Computed values

compound; space group; functional; E_ads(CO, molecular) (MLIP energies and geometries) [eV]
Re7MnB16 (001); Pmma, orthorhombic; PET-MAD; -2.67